{"formula": "scandium niobate", "sg": "Cmmm", "case": "+6.75% shear deformation between [001] and [100]", "xc": "CHGNet 0.3.0+D3(BJ) (machine-learned potential)", "ΔE vs. the undeformed cell [meV per atom]": 15.11, "τ_shear [GPa]": 5.967}